reaction Ru(dmbd)(CO)3* + O* → Ru(CH3C(CH)C(CH2)CH3)(CO)3* + OH* on Ru(10-15) precovered with 5.9 O per nm², 1.69 nm² cell, dmbd: 2,3-dimethylbutadiene
functional: optB88-vdW//rev-vdW-DF2
remark: the same calculation in rev-vdW-DF2 missed its lab check on clean surfaces' barriers; the layer rearranges into a higher form than its reference, and a lower one may exist; the search may have missed a lower arrangement of the layer; the clean surface was searched harder than the layer; only an estimate, as no saddle converged; it binds differently on the clean surface; the clean surface's cell may differ in width
coverage-induced shift of the transition-state energy from its clean-surface value, both relative to the gas phase: 2.56 eV

H2O* → OH* + H* on Mo(321) precovered with 9.0 CO/nm², lateral cell area: 1.11 nm²
functional: optB88-vdW//rev-vdW-DF2
remark: the same calculation in rev-vdW-DF2 missed its lab check on clean surfaces' barriers; the layer has a lower arrangement that the search missed; the layer rearranges into a higher form than its reference, and a lower one may exist; the search may have missed a lower arrangement of the layer
coverage-induced shift of the transition-state energy from its clean-surface value, both relative to the gas phase: 0.35 eV

reaction Pt(CH3)3(Cp)* → Pt(CH2)(CH3)2(Cp)* + H* on Si-terminated PtSi(011) (axes b < a < c) precovered with 5.7 Cl per nm², lateral cell area: 1.58 nm²
functional: optB88-vdW//rev-vdW-DF2
remark: the same calculation in rev-vdW-DF2 missed its lab check on clean surfaces' barriers; the surface itself rearranges; the layer rearranges into a higher form than its reference, and a lower one may exist; it binds differently on the clean surface
coverage-induced shift of the transition-state energy from its clean-surface value, both relative to the gas phase: 1.77 eV

reaction CoCp(CO)2* → CoCp(CO)* + CO* on Si-terminated CoSi2(111) precovered with 3.4 (Cp) per nm², lateral cell area: 1.49 nm²
functional: r²SCAN+rVV10//rev-vdW-DF2
remark: the same calculation in rev-vdW-DF2 missed its lab check on clean surfaces' barriers; the barrier may be far too high, as the path may not begin at the reactant's lowest pose; the layer rearranges into a higher form than its reference, and a lower one may exist; the search may have missed a lower arrangement of the layer; it binds differently on the clean surface
coverage-induced shift of the transition-state energy from its clean-surface value, both relative to the gas phase: 0.94 eV